a-HfO₂ (6.7 OH/nm²), reaction [C6H6N]* + GaMe3 → Me* + [C6H6N]GaMe2 (GaMe3 = trimethylgallium) at a full inhibitor layer of aniline (bound by aniline + OH* → C6H6N* + H2O; 4.2 per nm²), less one molecule per cell,, 1.19 nm² cell by rev-vdW-DF2//r²SCAN+rVV10 (remark: not checked against measurements; one patch of a glass that a learned potential made) => reaction energy (from the separated reactants to the separated products) 0.93 eV
bare (100) face of TiN, reaction [C4H9S]* + NiCp2 → C5H5* + [C4H9S]Ni(C5H5) (NiCp2 = bis(cyclopentadienyl)nickel) at a full inhibitor layer of butanethiol (bound by BuSH → C4H9S* + ½ H2; 5.6 per nm²), 1.78 nm² cell, gas at 10 Pa by transition-state theory on optB88-vdW//r²SCAN+rVV10 (remark: not checked against measurements; from a constrained structure, not a true saddle; the final products' energy is unknown; the reference layer relaxed to a lower form; with estimated vibrations) => log10 of the net rate per site in s⁻¹, ignoring competing reactions (150 °C) -58.7, log10 of the net rate per site in s⁻¹, ignoring competing reactions (250 °C) -47.4, log10 of the net rate per site in s⁻¹, ignoring competing reactions (350 °C) -39.8